DFT results

Calculations on one B dopant at a first-layer Pt lattice site of the Pt(111) slab (boron relaxes away from the ideal site) with r²SCAN+rVV10 on rescaled rev-vdW-DF2 geometries (remark: the same calculation in rev-vdW-DF2 missed its lab check on pure metals) yield a reaction energy of B-for-Pt substitution by BH3 gas, with 3/2 H2(g) and solid Pt as by-products of -1.04 eV and an energy of the impurity at this site relative to the same kind of site 4.6 Å deep (negative means more stable here) of 0.02 eV. With r²SCAN+rVV10, we obtain for the reaction Ru(dmpd)2 → C14H21Ru* + H* (by C-H scission; Ru(dmpd)2 = bis(2,4-dimethylpentadienyl)ruthenium) on clean ruthenium (0001) surface (1.01 nm² supercell) (remark: this method missed its lab check on barriers; crowded by its periodic images; the adsorbed molecule has a nearly broken bond) a ΔE‡ (from the adsorbed state) of 0.06 eV.